{"formula": "bare W(110) slab", "case": "reaction MoO2Cl2 → MoO2Cl2* (between the inhibitors) at a full inhibitor layer of pyridine (bound by pyridine → C5H4N* + ½ H2; 4.7 per nm²), 1.48 nm² slab cell, gas phase at 10 Pa", "xc": "transition-state theory on r2SCAN+rVV10", "remark": "not checked against measurements; from a constrained structure, not a true saddle; the adsorbed precursor is ionized, so this holds only at about one per cell; the inhibitors move aside, over an unknown barrier; the top may be a constrained point on the way into the layer; with estimated vibrations", "log10 of the prefactor of the reaction from the adsorbed state in s⁻¹ at 400 °C": 12.0, "log10 k_fwd (k_fwd in s⁻¹, adsorbed reactant) at 400 °C": 9.8}
{"formula": "bare Ru(0001) slab", "case": "reaction C7H5O* + H2O → benzaldehyde + OH* at a full inhibitor layer of benzaldehyde (bound by benzaldehyde → C7H5O* + ½ H2; 2.5 per nm²), 1.57 nm² slab cell, gas phase at 10 Pa", "xc": "transition-state theory on r2SCAN+rVV10", "remark": "this method missed its lab check on layers' densities and losses; includes a rearrangement of the surface; with estimated vibrations", "log10 of the prefactor of the reaction from the adsorbed state in s⁻¹ at 250 °C": 13.3, "log10 k_fwd (k_fwd in s⁻¹, adsorbed reactant) at 250 °C": 1.9}
{"formula": "amorphous SiO2 film surface with an areal OH density of 4.1/nm²", "case": "reaction O-H* + RuO4 → O-RuO3(OH)* at a full inhibitor layer of trimethoxy(phenyl)silane (bound by SiPh(OMe)3 + H* → SiC8H11O2* + CH4O; 2.1 per nm²), less one molecule per cell,, 1.45 nm² slab cell, gas phase at 10 Pa", "xc": "transition-state theory on r2SCAN+rVV10", "remark": "not checked against measurements; a lower path may exist; one patch of a glass that a learned potential made; the reference layer relaxed to a lower form; the slab has a lower form; with estimated vibrations", "log10 of the prefactor of the reaction from the adsorbed state in s⁻¹ at 250 °C": 11.2, "log10 k_fwd (k_fwd in s⁻¹, adsorbed reactant) at 250 °C": -1.9}
{"formula": "Mo(cht)(CO)2* on a-Si3N4 (4.3 NH2 and 4.3 NH per nm²), formed via Mo(cht)(CO)3 → Mo(cht)(CO)2* + CO", "case": "reaction Mo(cht)(CO)2* + H2 → MoH(cht)(CO)2* + H* (with that H on an atom that held the fragment), 1.16 nm² slab cell, gas phase at 10 Pa", "xc": "transition-state theory on r2SCAN+rVV10", "remark": "not checked against measurements; a lower path may exist; its edge-sharing tetrahedra may be unusually reactive; one patch of a glass that a learned potential made; the adsorbed and transition states count from slightly different forms of the surface; the reference surface relaxed to a lower form; the slab has a lower form; with estimated vibrations", "log10 of the prefactor of the reaction from the adsorbed state in s⁻¹ at 250 °C": 11.5, "log10 k_fwd (k_fwd in s⁻¹, adsorbed reactant) at 250 °C": 1.5}
{"formula": "Cu2O(100) with 5.6 bridging OH per nm² (a model of copper's native oxide)", "case": "reaction O-H* + MoCl5 → O-MoCl4* + HCl at a full inhibitor layer of aniline (bound by aniline + OH* → C6H6N* + H2O; 4.2 per nm²), 1.43 nm² cell, gas at 10 Pa", "xc": "transition-state theory on r2SCAN+rVV10", "remark": "not checked against measurements; the adsorbed precursor is ionized, so this holds only at about one per cell; with estimated vibrations", "log10 of the prefactor of the reaction from the adsorbed state in s⁻¹ at 400 °C": 12.8, "log10 k_fwd (k_fwd in s⁻¹, adsorbed reactant) at 400 °C": -3.1}
{"formula": "amorphous Al2O3 film surface with an areal OH density of 7.2/nm²", "case": "reaction O-H* + MoCl5 → O-MoCl4* + HCl at a full inhibitor layer of hexanethiol (bound by HexSH + OH* → C6H13S* + H2O; 4.5 per nm²), less one molecule per cell,, 1.11 nm² slab cell, gas phase at 10 Pa", "xc": "transition-state theory on r2SCAN+rVV10", "remark": "not checked against measurements; one patch of a glass that a learned potential made; the slab has a lower form; with estimated vibrations", "log10 of the prefactor of the reaction from the adsorbed state in s⁻¹ at 400 °C": 10.3, "log10 k_fwd (k_fwd in s⁻¹, adsorbed reactant) at 400 °C": -1.4}
{"formula": "bare TiN(100)", "case": "reaction Ru(chd)(CO)3 → C9H7O3Ru* + H* (by C-H scission, on the surface's metal atoms; Ru(chd)(CO)3 = tricarbonyl(1,3-cyclohexadiene)ruthenium) at a full inhibitor layer of butanethiol (bound by BuSH → C4H9S* + ½ H2; 5.6 per nm²), less one molecule per cell,, 1.78 nm² cell, gas at 10 Pa", "xc": "transition-state theory on r2SCAN+rVV10", "remark": "not checked against measurements; from a constrained structure, not a true saddle; the reference layer relaxed to a lower form; with estimated vibrations", "log10 of the prefactor of the reaction from the adsorbed state in s⁻¹ at 250 °C": 12.3, "log10 k_fwd (k_fwd in s⁻¹, adsorbed reactant) at 250 °C": -16.8}
{"formula": "bare Co(0001)", "case": "reaction [C6H17N2Si]* + Hf(NMe2)4 → NMe2* + [C6H17N2Si]Hf(NMe2)3* (Hf(NMe2)4 = tetrakis(dimethylamido)hafnium) at a full inhibitor layer of bis(dimethylamino)dimethylsilane (bound by SiMe2(NMe2)2 → SiC6H17N2* + ½ H2; 0.7 per nm²), 1.47 nm² cell, gas at 10 Pa", "xc": "transition-state theory on r2SCAN+rVV10", "remark": "not checked against measurements; from a constrained structure, not a true saddle; with estimated vibrations", "log10 of the prefactor of the reaction from the adsorbed state in s⁻¹ at 250 °C": 13.1, "log10 k_fwd (k_fwd in s⁻¹, adsorbed reactant) at 250 °C": -13.7}
{"formula": "bare Mo(110) slab", "case": "reaction [O]* + Mo(CO)6 → [O]Mo(CO)5* + CO at a full inhibitor layer of butanoic acid (bound by nPrCOOH → C4H7O* + O* + ½ H2; 3.9 per nm²), less one molecule per cell,, 1.54 nm² slab cell, gas phase at 10 Pa", "xc": "transition-state theory on r2SCAN+rVV10", "remark": "not checked against measurements; from a constrained structure, not a true saddle; with estimated vibrations", "log10 of the prefactor of the reaction from the adsorbed state in s⁻¹ at 250 °C": 13.1, "log10 k_fwd (k_fwd in s⁻¹, adsorbed reactant) at 250 °C": 3.4}
{"formula": "bare Cu(111) slab", "case": "reaction Hf(OtBu)4 → Hf(OtBu)3* + OtBu* (Hf(OtBu)4 = tetrakis(tert-butoxo)hafnium) at a full inhibitor layer of butylphosphonic acid (bound by BuPO3H2 → PC4H10O3* + ½ H2; 5.4 per nm²), 1.48 nm² slab cell, gas phase at 10 Pa", "xc": "transition-state theory on r2SCAN+rVV10", "remark": "not checked against measurements; a structure isn't fully relaxed; a surface atom is drawn up, over an unknown barrier; from a constrained structure, not a true saddle; its electronic state is in doubt; with estimated vibrations", "log10 of the prefactor of the reaction from the adsorbed state in s⁻¹ at 250 °C": 12.7, "log10 k_fwd (k_fwd in s⁻¹, adsorbed reactant) at 250 °C": -30.2}
{"formula": "amorphous HfO2 with 6.7 OH per nm²", "case": "reaction O-H* + Ru(tmm)(CO)3 → O-Ru(CO)3(tmm·H)* (Ru(tmm)(CO)3 = tricarbonyl(trimethylenemethane)ruthenium) at a full inhibitor layer of ethanol (bound by EtOH + OH* → C2H5O* + H2O; 5.9 per nm²), less one molecule per cell,, 1.19 nm² cell, gas at 10 Pa", "xc": "transition-state theory on r2SCAN+rVV10", "remark": "not checked against measurements; from a constrained structure, not a true saddle; one patch of a glass that a learned potential made; with estimated vibrations", "log10 of the prefactor of the reaction from the adsorbed state in s⁻¹ at 250 °C": 11.9, "log10 k_fwd (k_fwd in s⁻¹, adsorbed reactant) at 250 °C": -10.1}
{"formula": "4H-SiC(0001), with one H on each top Si atom", "case": "reaction Si-H* + Hf(NMe2)4 → Si-NMe2* + HfH(NMe2)3 (Hf(NMe2)4 = tetrakis(dimethylamido)hafnium), 0.98 nm² cell, gas at 10 Pa", "xc": "transition-state theory on r2SCAN+rVV10", "remark": "this method missed its lab check on sticking probabilities; on the hexagonally stacked one of this polytype's two terraces; with estimated vibrations", "log10 of the prefactor of the reaction from the adsorbed state in s⁻¹ at 250 °C": 9.9, "log10 k_fwd (k_fwd in s⁻¹, adsorbed reactant) at 250 °C": -9.3}
{"formula": "amorphous TiO2 film surface with an areal OH density of 4.1/nm²", "case": "reaction [C5H7O2]* + Hf(NMe2)4 → NMe2* + [C5H7O2]Hf(NMe2)3* (Hf(NMe2)4 = tetrakis(dimethylamido)hafnium) at a full inhibitor layer of acetylacetone (enol) (bound by Hacac + OH* → C5H7O2* + H2O; 2.0 per nm²), less one molecule per cell,, 1.46 nm² slab cell, gas phase at 10 Pa", "xc": "transition-state theory on r2SCAN+rVV10", "remark": "not checked against measurements; from a constrained structure, not a true saddle; one patch of a glass that a learned potential made; with estimated vibrations", "log10 of the prefactor of the reaction from the adsorbed state in s⁻¹ at 250 °C": 13.1, "log10 k_fwd (k_fwd in s⁻¹, adsorbed reactant) at 250 °C": -1.3}
{"formula": "hydroxyl-covered hexagonal La2O3(0001) (OH coverage 10.0 nm⁻²)", "case": "reaction SiMe3(NMe2) → SiMe3* + NMe2* (with further changes of bonds; SiMe3(NMe2) = (dimethylamino)trimethylsilane), 1.20 nm² slab cell, gas phase at 10 Pa", "xc": "transition-state theory on r2SCAN+rVV10", "remark": "this method missed its lab check on sticking probabilities; the slab has a lower form; the surface has many forms, and lower ones may exist; with estimated vibrations", "log10 of the prefactor of the reaction from the adsorbed state in s⁻¹ at 250 °C": 10.6, "log10 k_fwd (k_fwd in s⁻¹, adsorbed reactant) at 250 °C": 0.7}